Q: What does PBEsol on HSE06 geometries give for a Sc interstitial in diamond cubic Si in Fd-3m (charge +1, spin 1, about C3v symmetry, nucleus: Sc with 10 Si at 2.50 to 2.82 Å, part of the defect and with the most spin) (remark: not checked against measurements; the ground state is unsure)?
A: The e²qQ/h of ⁴⁵Sc is -3.87 MHz.

Q: What does PBEsol on HSE06 geometries give for Sc on Si's site in α-quartz SiO2 in P3221 (charge +1, spin 1, about C1 symmetry, nucleus: Sc with 5 O at 1.85 to 2.32 Å, part of the defect, 3.27 Å from the atom with the most spin) (remark: not checked against measurements; a lower, rearranged state exists)?
A: The e²qQ/h of ⁴⁵Sc is 35.4 MHz.